- Al dopant on the Hf site at the 180° (010) domain wall in orthorhombic Pca2_1 HfO$_2$, with the tetragonal pattern kept and the polar layers in register, at +1% biaxial strain across the polar axis, charge -1, defect at (0, 0, 0) of the non-polar parent's cell, one defect per 53 Å² of wall: r2SCAN on r2SCAN+rVV10 geometries (remark: not checked against measurements; uncorrected for its images' field, which can attract the wall) binding energy to the wall (positive if they attract) 0.529 eV, size of its energy difference between the two domains 0.001 eV
- Ti (P63/mmc), Zr on Ti's site at the top of the slip by 1/3[-12-10] on (10-10): r2SCAN (remark: this method probably overstates the magnetism) magnetic moment of Zr (on the site nearest the fault plane) 0.02 μB, magnetic moment of Zr (far from the fault) 0.00 μB